formula; symmetry; case; method; remark; result
Ga4Al2O9; C2/m; -; r2SCAN with independent particles and HSE06's gap, where absorption reaches 1 per μm; by direct transitions alone, 0.10 eV above the indirect gap; threshold energy hν for an absorption coefficient of 1 per micron 4.89 eV
ZrPbO4(103) surface; P-42_1m, #113; -; r2SCAN+rVV10; perhaps lowered by a distortion; surface energy σ 1.4 J m⁻²
Lu2Co12P7; P-6; -; r²SCAN; -; ΔH_f -0.7 eV/atom
PdBiS; P2_13, #198; -; r²SCAN; -; "width of the photon-energy interval showing hyperbolic behaviour 0.00 eV; CIELAB chroma C*_ab 4; CIELAB lightness 74.4; redness (a*) 0.00; yellowness (b*) 4; smallest eigenvalue of the plasma frequency tensor 2.46 eV"
Ga4As2O9; Pbam, #55; -; r²SCAN; -; largest eigenvalue of κ_lat (r2SCAN, phonon BTE, T = 300 K) 6.11 W/mK
Ag4LaSi2; Cmmm, #65; -; r²SCAN; -; incompressibility 97 GPa
RaB6; Pm-3m; -; r²SCAN; -; incompressibility 146 GPa
Nb3Mo3AlSn; R3; (10-11) surface; r²SCAN; -; surface energy σ 2.4 J m⁻²